Computed values

Q: What does r²SCAN+rVV10//rev-vdW-DF2 give for the reaction Ru(PhEt)(chd)(g) + 16 O3(g) → Ru(s) + C6H6(g) + 8 CO2(g) + 6 H2(g) + 16 O2(g) (PhEt: ethylbenzene, chd: 1,3-cyclohexadiene) (remark: this method missed its lab check, putting depositions too far uphill)?
A: The ΔE_rxn (electronic) is -59.43 eV, the reaction Gibbs energy at 200 °C with all gaseous species at partial pressures of 1 bar is -69.39 eV, the reaction Gibbs energy at 300 °C with all gaseous species at partial pressures of 1 bar is -71.30 eV and the reaction Gibbs energy at 400 °C with all gaseous species at partial pressures of 1 bar is -73.18 eV.

Task: estimate the RPBE//rev-vdW-DF2 result for the reaction NbF5(g) + 9/2 SiH3N(CH3)2(g) → NbSi2(s) + 9/2 CH3NCH2(g) + 5/2 SiF2(g) + 9 H2(g) (remark: this method missed its lab check, putting depositions too far uphill).
Answer: ΔE_rxn (electronic) 6.18 eV, reaction Gibbs energy at 200 °C with all gaseous species at partial pressures of 1 bar -1.35 eV, reaction Gibbs energy at 300 °C with all gaseous species at partial pressures of 1 bar -2.67 eV and reaction Gibbs energy at 400 °C with all gaseous species at partial pressures of 1 bar -4.01 eV

Q: What does r²SCAN+rVV10//rev-vdW-DF2 give for the reaction Mo(PhMe)2(g) + 7 N2H4(g) → Mo(s) + 14 HCN(g) + 15 H2(g) (remark: this method missed its lab check, putting depositions too far uphill)?
A: The ΔE_rxn (electronic) is 18.77 eV, the reaction Gibbs energy at 200 °C with all gaseous species at partial pressures of 1 bar is 0.26 eV, the reaction Gibbs energy at 300 °C with all gaseous species at partial pressures of 1 bar is -2.72 eV and the reaction Gibbs energy at 400 °C with all gaseous species at partial pressures of 1 bar is -5.75 eV.

Task: estimate the optB88-vdW//rev-vdW-DF2 result for the reaction Ti(N(CH3)2)2Cl2(g) + 3 Al(CH3)3(g) → Al3Ti(s) + 2 CH3NCH2(g) + 9/2 C2H6(g) + 2 HCl(g) (remark: this method missed its lab check, putting depositions too far uphill).
Answer: ΔE_rxn (electronic) 2.49 eV, reaction Gibbs energy at 200 °C with all gaseous species at partial pressures of 1 bar 0.71 eV, reaction Gibbs energy at 300 °C with all gaseous species at partial pressures of 1 bar 0.34 eV and reaction Gibbs energy at 400 °C with all gaseous species at partial pressures of 1 bar -0.01 eV

Q: What does r²SCAN+rVV10//rev-vdW-DF2 give for the reaction Co(EtCp)2(g) + 2 SiH4(g) → CoSi2(s) + 2 cyclo[C(CHCH3)CHCHCHCH](g) + 5 H2(g) (remark: this method missed its lab check, putting depositions too far uphill)?
A: The ΔE_rxn (electronic) is 0.75 eV, the reaction Gibbs energy at 200 °C with all gaseous species at partial pressures of 1 bar is -2.03 eV, the reaction Gibbs energy at 300 °C with all gaseous species at partial pressures of 1 bar is -2.52 eV and the reaction Gibbs energy at 400 °C with all gaseous species at partial pressures of 1 bar is -3.03 eV.

Task: estimate the RPBE//rev-vdW-DF2 result for the reaction Ni(iPr-dad)2(g) + 2 SiH3N(CH3)2(g) → NiSi2(s) + iPr-dad(g) + CH3CHCH2(g) + 5/3 CH2CCH2(g) + 4 HCN(g) + 26/3 H2(g) (iPr-dad: 1,4-diisopropyl-1,4-diazabutadiene) (remark: this method missed its lab check, putting depositions too far uphill).
Answer: ΔE_rxn (electronic) 8.79 eV, reaction Gibbs energy at 200 °C with all gaseous species at partial pressures of 1 bar -2.23 eV, reaction Gibbs energy at 300 °C with all gaseous species at partial pressures of 1 bar -4.13 eV and reaction Gibbs energy at 400 °C with all gaseous species at partial pressures of 1 bar -6.04 eV

Task: estimate the rev-vdW-DF2 result for the overall reaction WCl6(g) + 5 SiH2Cl2(g) = WSi2(s) + 3 SiCl2(g) + 10 HCl(g) (remark: this method missed its lab check, putting depositions too far uphill).
Answer: ΔE_rxn (electronic) 7.27 eV, reaction Gibbs energy at 200 °C with all gaseous species at partial pressures of 1 bar 2.36 eV, reaction Gibbs energy at 300 °C with all gaseous species at partial pressures of 1 bar 1.40 eV and reaction Gibbs energy at 400 °C with all gaseous species at partial pressures of 1 bar 0.45 eV

Q: What does RPBE//rev-vdW-DF2 give for the reaction IrCp(CO)2(g) + 12 H2O(g) → Ir(s) + 7 CO2(g) + 29/2 H2(g) (remark: this method missed its lab check, putting depositions too far uphill)?
A: The ΔE_rxn (electronic) is 3.43 eV, the reaction Gibbs energy at 200 °C with all gaseous species at partial pressures of 1 bar is -3.12 eV, the reaction Gibbs energy at 300 °C with all gaseous species at partial pressures of 1 bar is -3.97 eV and the reaction Gibbs energy at 400 °C with all gaseous species at partial pressures of 1 bar is -4.85 eV.

Q: What does optB88-vdW//rev-vdW-DF2 give for the reaction Ta(N(CH3)2)5(g) + Si2H6(g) → TaSi2(s) + 5 CH3NCH2(g) + 11/2 H2(g) (remark: this method missed its lab check, putting depositions too far uphill)?
A: The ΔE_rxn (electronic) is 5.70 eV, the reaction Gibbs energy at 200 °C with all gaseous species at partial pressures of 1 bar is -0.94 eV, the reaction Gibbs energy at 300 °C with all gaseous species at partial pressures of 1 bar is -2.12 eV and the reaction Gibbs energy at 400 °C with all gaseous species at partial pressures of 1 bar is -3.30 eV.

Q: What does RPBE//rev-vdW-DF2 give for the reaction 2 Ru(dmbd)(CO)3(g) + 6 SiH3Cl(g) → Ru2Si3(s) + 3 SiCl2(g) + 6 C2H2(g) + 6 CO(g) + 13 H2(g) (dmbd: 2,3-dimethylbutadiene) (remark: this method missed its lab check, putting depositions too far uphill)?
A: The ΔE_rxn (electronic) is 20.00 eV, the reaction Gibbs energy at 200 °C with all gaseous species at partial pressures of 1 bar is 4.89 eV, the reaction Gibbs energy at 300 °C with all gaseous species at partial pressures of 1 bar is 2.18 eV and the reaction Gibbs energy at 400 °C with all gaseous species at partial pressures of 1 bar is -0.54 eV.

Task: estimate the RPBE//rev-vdW-DF2 result for the reaction 5 Mo(N(CH3)2)4(g) + 3 SiH4(g) → Mo5Si3(s) + 16 HN(CH3)2(g) + 4 CH3NCH2(g) (remark: this method missed its lab check, putting depositions too far uphill).
Answer: ΔE_rxn (electronic) -9.40 eV, reaction Gibbs energy at 200 °C with all gaseous species at partial pressures of 1 bar -17.58 eV, reaction Gibbs energy at 300 °C with all gaseous species at partial pressures of 1 bar -19.40 eV and reaction Gibbs energy at 400 °C with all gaseous species at partial pressures of 1 bar -21.20 eV

Q: What does optB88-vdW//rev-vdW-DF2 give for the reaction MoH2Cp2(g) + 3 SiH2I2(g) → MoSi2(s) + SiI2(g) + 5 C2H2(g) + 4 H2(g) + 4 I(g) (remark: this method missed its lab check, putting depositions too far uphill)?
A: The ΔE_rxn (electronic) is 17.28 eV, the reaction Gibbs energy at 200 °C with all gaseous species at partial pressures of 1 bar is 10.32 eV, the reaction Gibbs energy at 300 °C with all gaseous species at partial pressures of 1 bar is 8.99 eV and the reaction Gibbs energy at 400 °C with all gaseous species at partial pressures of 1 bar is 7.66 eV.